DFT results

- Cu1 Nb1 S3 (space group C2/m): HSE06 hybrid DFT theoretical energy gap 0.7 eV
- Cs1 P1 Zn1 (space group P-6m2), uniaxial strain ∥ [1-100]: -2.4%: HSE06 hybrid DFT theoretical energy gap 1.3 eV
- ordered CaSi0.25Ge0.75 (space group Cm), lattice parameters set to Sr4SiGe3 values: r2SCAN+D3(BJ)+SOC theoretical energy gap 0.0 eV
- As2 Mg6 Mn1 (space group P-62m), +1.5% strain along [0001], no Poisson relaxation: DFT-LDA theoretical energy gap 0.0 eV